Crystal, Symmetry, Case, Functional, Remark, Result, observed
Ce2O2Sb, I4/mmm, same cell size and shape as Ce2BiO2, GGA-PBEsol, -, spin polarisation near the Fermi level 92.07 %; largest spin moment on one atom 0.531 μB, -
Heusler Co2GeMn, -, -, GGA-PBEsol, -, "spin polarisation near the Fermi level 96.83 %; Drude plasma energy (mean over directions) 4.619 eV; resistivity times mean free path, ρλ (mean over directions) 12.92 10⁻¹⁶ Ω m²", -
MoN2O2Pr2, P-6m2, external pressure of 2.5 GPa, PBE+U, doubtful, spin polarisation near the Fermi level 80.07 %, -
tin tungsten chromium sulfide Sn2WCrS8, -, "2D sheet, both in-plane lattice constants changed by +4.5%", r2SCAN meta-GGA, -, spin polarisation near the Fermi level 7.65 %; largest spin moment on one atom 2.324 μB, -
ErTaO2S2, R-3m, -, GGA-PBEsol, -, spin polarisation near the Fermi level -89.39 %; largest spin moment on one atom 2.607 μB, -
Ti4Ir5Ni, P4/mmm, -, GGA-PBE, -, spin polarisation near the Fermi level -6.03 %, -
Fe-Ru-Ni compound Fe2RuNi, P2/m, -, GGA-PBEsol, doubtful, spin polarisation near the Fermi level 5.28 %, -
tantalum vanadium molybdenum selenide TaV2MoSe6, R3, +1.5% (0001) biaxial strain, GGA-PBE, "doubtful: the average over energy may be far from the value at the Fermi level itself, and can even change the other way", spin polarisation near the Fermi level 18.44 %, -
H2CoO2, P-3m1, +0.8% biaxial strain in the (0001) plane, rev-vdW-DF2, -, "spin polarisation near the Fermi level -99.88 %; largest spin moment on one atom 2.613 μB; energy relative to the unstrained cell 0.647 meV/atom; mean in-plane stress, positive in tension 1.280 GPa", -
CaRuO2Te, P4/mmm, -, GGA-PBE, doubtful, spin polarisation near the Fermi level 20.11 %; largest spin moment on one atom 0.356 μB, -
tantalum vanadium niobium sulfide TaVNb2S8, -, "2D sheet, both in-plane lattice constants changed by +1.2%", WC, doubtful, spin polarisation near the Fermi level 28.96 %, -
nickel oxide NiO, Fm-3m, -, rVV10, not the ground state, spin polarisation near the Fermi level -4.29 %; largest spin moment on one atom 1.490 μB, "ordered moment = 1.81 μB (for Ni, neutron diffraction)"
strontium titanium ruthenium oxide Sr2TiRuO6, P4/mmm, same cell size and shape as Ba2TiRuO6, GGA-PBE, doubtful, spin polarisation near the Fermi level 8.73 %, -
Pt-Ni-Cu compound PtNiCu2, Cm, -, GGA-PBE, doubtful, spin polarisation near the Fermi level -25.50 %, -
SrRuO3, Pm-3m, on the lattice of SrFeO3, GGA-PBEsol, -, spin polarisation near the Fermi level 7.50 %; largest spin moment on one atom 0.582 μB, "unstrained SrRuO3 (perovskite, Pnma): ordered moment = 1.4 μB (for Ru, neutron diffraction)"
CoPd2Au2Cu, Pm, -1% biaxial strain in the (001) plane, GGA-PBE, -, "spin polarisation near the Fermi level -57.52 %; largest spin moment on one atom 1.953 μB; energy relative to the unstrained cell 2.644 meV/atom; mean in-plane stress, positive in tension -2.718 GPa", -